Simulation summary

1. Mo₂FeGaN (P4/mmm): PBEsol+SOC density of electronic states g(E) within roughly 0.2 eV on either side of the Fermi level 0.565 states/eV per atom, maximum atom-resolved spin moment 1.524 μ_B, largest magnitude of the atomic orbital moment μ_L 0.076 μ_B
2. SrCaPd₂Al₄Si₂ (C2): r²SCAN+SOC (remark: doubtful: it includes the strain energy of another functional's geometry) formation energy per atom -0.6 eV/atom
3. C₆H₁₄Fe₂N₄O₄Se₂ (P-1): rVV10 minimum optical phonon frequency ω_min at the Γ point (imaginary modes negative) 42.35 cm-1
4. BaC₂ (barium acetylide) (C2/m), at the lattice parameters of CaC₂: DD-PBE0 calculated energy band gap 2.5 eV
5. Fe₅Pb (P4/mmm), treated as non-magnetic: WC density of electronic states g(E) within roughly 0.4 eV on either side of the Fermi level 2.211 states/eV per atom
6. MgAgCd₂Te₄ (Ama2): SOGGA cell volume per atom 33 Å³ per atom
7. ZrTi2S (Cmcm): HSE06 bulk elastic modulus 151 GPa
8. Nb₄Mo₂Si₃Ge (Amm2): PBEsol density of electronic states g(E) within roughly 0.4 eV on either side of the Fermi level 0.637 states/eV per atom